According to r2SCAN+rVV10, the removal of one surface atom as CF4(g) on initially bare diamond(100), with symmetric dimers (2×1), after adsorbing 7.9 HF per nm² (A = 1.01 nm² per surface cell) (remark: not checked against measurements; an upper bound; r2SCAN+rVV10's magnetism here may be an artefact) has a lowest removal energy found among the sites, with any ligands supplied by the surface of 8.37 eV.
According to DFT-r2SCAN, an O atom (bonded to 3 Ga; 3.04 Å from the defect) at interstitial H (charge -1; as H on metal; nearest metals Ga at 1.7 Å, Ga at 1.8 Å, Ga at 2.8 Å, Ga at 3.0 Å and Ga at 3.6 Å) in a-GaZnO (Ga:Zn = 5:1) (remark: such values missed their lab check; a learned potential made the glass; usually not the lowest form at this charge; includes a lasting rearrangement of the glass) has a ¹⁷O quadrupolar coupling constant C_Q of 4.93 MHz and a ηQ of 0.52.
According to r2SCAN+rVV10, Zn/Si co-doped zinc-blende Al0.75Sc0.25N (4.17% Zn and 4.17% Si, as fractions of cation sites) (cell and ions relaxed to zero stress, single Al32Sc12Si2Zn2N48 SQS cell) has a cell volume normalised by the number of cation sites of 22.61 Å³.
At the r2SCAN ΔSCF on r2SCAN+rVV10 geometries level, a Cl atom (in Cl2HSi; bonded to Si; one of 2 alike) of reacted SiHCl3 (split into Cl2HSi (on As) and Cl (on Ga)) on clean GaAs(110) (coverage = 0.74/nm2) (remark: not checked against measurements; other products may be lower) shows a ΔBE(Cl 2p3/2) vs. Cl bonded to Si in SiHCl3(g) of -1.70 eV, a ΔBE_initial(Cl 2p3/2) vs. Cl bonded to Si in SiHCl3(g) of 0.03 eV and a final-state component ΔE_final of the Cl 2p3/2 shift from Cl bonded to Si in SiHCl3 gas of -1.73 eV.
At the ωB97M-V/SMD//B3LYP-D4 with no outer waters level, the monocation [Ba(C2H3O2)(H2O)8]⁺ in water solution (tricapped trigonal prismatic, singlet, ligand bound by 1 carboxyl O; ligand, in any protonation state: acetate) shows a HOMO level of -10.027 eV, a lowest virtual orbital energy εL (possibly a diffuse state) of 0.276 eV, a ΔG_solv (implicit solvent) of -345.3 kJ mol⁻¹ and a μ (center-of-mass origin) of 15.38 D.
According to r2SCAN+rVV10, the reaction O-H* + TiF4 → O-TiF3* + HF (first ligand exchange) on hydroxylated monoclinic HfO2(-111), with 2.3 terminal OH and 2.3 bridging OH per nm² (1.31 nm² cell) has a top of the slab's occupied states referenced to vacuum after the step once any gaseous product has left of -7.60 eV, a post-reaction slab LUMO (vs. vacuum, any volatile product removed) of -3.66 eV and a change in outward dipole moment per cell from the pre-reaction to the post-reaction surface (any gaseous product removed) of -0.41 e Å.
According to r2SCAN+rVV10, the etch step (*Ge)GeH(OH)2 + H2O(g) → *GeH + GeH(OH)3(g) (H2O breaking the last Ge-Ge back bond) on Ge(111), with one H on each top Ge atom (1.25 nm² cell) has a zero-point energy term ΔZPE in the reaction barrier from the adsorbed state of -0.06 eV, a zero-point correction to the barrier measured from the separated reactants of 0.04 eV, a ZPE correction to E_ads (before reaction) of 0.1 eV and a zero-point contribution to ΔE_rxn from separated reactants to separated products of -0.04 eV.
According to harmonic transition-state theory on optB88-vdW//rev-vdW-DF2, the surface step Al(CH3)3F* + RuF4* → Al(CH3)2F* + Ru(CH3)F4* on the Al/Ru-terminated (110) face of RuAl (remark: the same calculation in rev-vdW-DF2 missed its lab check on barriers; a bond is so stretched that an adsorbate may be little more than its pieces; the path may not begin at the reactant's pose; further bonds break past the saddle) has a 200 °C forward rate constant per site at unit coverages, log10(k/s⁻¹) of 3.8, a 300 °C forward rate constant per site at unit coverages, log10(k/s⁻¹) of 5.5 and a 400 °C forward rate constant per site at unit coverages, log10(k/s⁻¹) of 6.7.
According to DFT-r2SCAN, substitutional As on a Si site at the tetragonal MoSi2(110)/bcc Ta(110) coincidence interface (substitution at the Si site under greatest compression, one solute per 1.06 nm², 3:7 surface-cell ratio, relative rotation 24.7°, Ta under 1.4% and -3.1% strain) (remark: not checked against measurements; an idealized interface, with no sites tried inside the Ta) has a solute binding energy relative to a substitutional site in bulk MoSi2, negative if bound of -0.24 eV.
At the PBEsol ΔSCF on r2SCAN+rVV10 geometries level, a Cl atom (bonded to In of the surface) of reacted HCl (split into Cl (on In) and H (on O)) on fluorinated (111) surface of cubic bixbyite In2O3 with 3.4 bridging F atoms per nm² (coverage = 0.56/nm2) (remark: not checked against measurements; other products may be lower) shows a ΔBE(Cl 2p3/2) vs. Cl bonded to H in HCl(g) of -3.45 eV.
According to PBEsol on HSE06 geometries, a Si vacancy (charge -1; spin moment 1 μB; 3.5 Å into the Si0.5Ge0.5 from the interface; nearest its centre are Si at 2.0 Å, Ge at 2.0 Å and Ge at 2.1 Å) in a stack of fully strained Si0.5Ge0.5 epilayer on (001)-oriented silicon (remark: atoms' shifts narrowly missed their lab check; one small model of the interface) has a mean initial-state Ge 2p core-level shift (CLS) in binding energy due to the defect for 2 atoms at 3.9 Å from its centre of -0.23 eV and a defect-induced initial-state ΔEB(Ge 2p) for one atom at a distance of 4.4 Å from the defect center of -0.20 eV.
At the DFT-PBEsol level, an individual Hf atom on the (111) surface of Pt (remark: the same calculation in r2SCAN+rVV10 missed its lab check on metal adatoms) shows an adatom adsorption energy, E_ads = E(slab+atom) − E(slab) − E(atom) of -8.652 eV.
According to LC-ωPBE-D3(BJ)/SMD//B3LYP-D4, the Si–N bond-breaking reaction between OH⁻ and a cluster mimicking silicon nitride (Si(NH2)2F-NHSiH3) under aqueous conditions (6 additional explicit water molecules, 1 M etchant, associative mechanism) (remark: this method missed its lab check; in ωB97M-V/SMD it lies below a neighboring minimum, so is no barrier from that side) has a ΔG‡ for Si-N cleavage with H transfer via TS3 measured from the separated reactants at 25 °C of 5.7 kJ mol⁻¹.
At the DFT-r2SCAN level, PtAl2 in Fm-3m, no. 225 (fluorite phase, under isotropic tensile stress) shows a Pt-Al bond length (most elongated bond) at an average linear strain of 10% of 2.810 Å.
According to optB88-vdW on rev-vdW-DF2 geometries, an ordered monolayer of the thiol C18H38S (R-SH → RS* + H*, R = octadecyl, H* on a surface anion) on bare α-Al2O3(0001) (5.11 molecules per nm², 1 per cell) (remark: this kind of calculation missed its lab check; such changes were mostly too negative) has a change in work function after coating, taken as the vacuum-level step with band bending neglected of 0.68 eV.
According to HSE06 on r2SCAN geometries, an O atom (bonded to 4 In; 3.51 Å from the defect) at interstitial H (charge -1; as a hydroxyl; nearest metals In at 2.6 Å, In at 2.7 Å, In at 2.7 Å, In at 3.0 Å and In at 3.1 Å) in a-InZnO (In:Zn = 5:1) (remark: such values missed their lab check; a learned potential made the glass; it may ionize in a larger cell; metals trap two of the electrons, and in HSE06 such forms are almost never as stable as charge +1; includes a lasting rearrangement of the glass) has a ¹⁷O quadrupolar coupling constant C_Q of -2.58 MHz.